DFT results

We ran r²SCAN+U on a neutral O vacancy in Zn2NiTeO6 (space group C2/c) and found that its change of the net moment by a vacancy is 0.00 μB. When FeZn6 (space group Fm-3m) is calculated with DFT (r2SCAN), the shear modulus is 43 GPa and the Young's modulus is 113 GPa. When Ti2Co5BeB2 (space group P4/mbm) is calculated with DFT (r2SCAN), the volume is 9.9 Å³ per atom. We ran DFT (r2SCAN) on the (001) surface of TiTa6W5 (space group Immm) and found that its adsorption energy of whole CO2 in r2SCAN is -3.05 eV. When LaGeS3 (space group P2_1/c) is calculated with hybrid DFT (HSE06), the calculated least direct gap is 3.12 eV and the calculated band gap with spin-orbit coupling is 2.86 eV. When PbMg7Zn56O64 (space group Cm) is calculated with DFT (r2SCAN), the volume is 11.9 Å³ per atom. When the (011) surface of LiInSe2 (space group Pna2_1) is calculated with r²SCAN+rVV10, the surface energy is 0.57 J/m². When SrRh4As3 (space group Pnma) is calculated with DFT (r2SCAN), the volume is 18.2 Å³ per atom. We ran DFT (r2SCAN) on the (102) surface of ScFe2SiC (space group Cmcm) and found that its surface energy is 1.90 J/m². We ran r²SCAN+rVV10 on PbTb5Te4 (space group I4/m) and found that its density is 8.56 g/cm³ and its states at Fermi level is 0.41 per eV per atom. When Sc5As4S (space group Immm) is calculated with DFT (r2SCAN), the density is 4.63 g/cm³, the energy above competing phases is 3 meV/atom, the cohesive energy is 5.18 eV/atom and the states at Fermi level is 0.20 per eV per atom. When the (21-31) surface of Mo3S4 (space group R-3) is calculated with DFT (r2SCAN), the surface energy is 0.54 J/m². We ran r²SCAN+U on Ba8MgNi7F32 (space group P1) and found that its density is 5.09 g/cm³ and its energy above competing phases is 2 meV/atom. When Cr7(PO4)6 (space group P-1) is calculated with r²SCAN+U, the volume is 10.9 Å³ per atom. We ran DFT (r2SCAN) on the (100) surface of UPd5Al2 (space group I4/mmm) and found that its work function is 4.16 eV. When tellurite (TeO2) (scheme: MBD-FI, parts: layers) is calculated with HSE06+MBD-FI (on r²SCAN+D4's structures), the exfoliation energy in HSE06+MBD-FI is 19.4 meV/Å².